Task: estimate the r²SCAN result for missing O atom near the interface of amorphous La2O3 with amorphous SiO2 (3.1 Å into the amorphous La2O3 from interface 1) (remark: one site in one model; shallow levels aren't counted; a lower structure may be missing).
Answer: q(EF = E_VBM), a-La2O3 2 e and q(EF = E_CBM), a-La2O3 -1 e